Simulation summary

Crystal; Space group; Theory; Density of states within about 0.2 eV of the Fermi level [states/eV per atom]; Mean Fermi velocity [10⁵ m/s]
SnLi2Mg; Fm-3m; LAK; 0.210; 8.758